First-principles data

Compound & Symmetry & System & Theory & Surface energy γ [J/m2] \\
\hline
Ag2Te3 & Immm & (001) surface, 5.0 Å film & r²SCAN & 0.3 \\